DFT results

Crystal  Space group  Case  Method  Directionally averaged hole effective mass (harmonic mean) [m_e]
Rb2AgAuC4  P-4m2  superlattice, 2/2 stacking  HSE  0.857